Formula	Symmetry	System	Functional	Result
VTiO4	#26	+0.75% isotropic strain within the (001) plane	GGA-PBEsol	distance from vanadium to the furthest atom in its first coordination sphere 1.948 Å; out-of-plane strain ε_⊥ for the (001) orientation -0.418 %
VTi2Si3	#38	+0.5% isotropic strain within the (010) plane	r2SCAN meta-GGA	distance from vanadium to the furthest atom in its first coordination sphere 2.829 Å; out-of-plane strain ε_⊥ for the (010) orientation -0.442 %
VPd3	Fmmm	+1% biaxial strain in the (001) plane	GGA-PBEsol	distance from vanadium to the furthest atom in its first coordination sphere 2.726 Å; out-of-plane strain ε_⊥ for the (001) orientation -1.163 %
V3B4	#71	-	r2SCAN meta-GGA	distance from vanadium to the furthest atom in its first coordination sphere 2.352 Å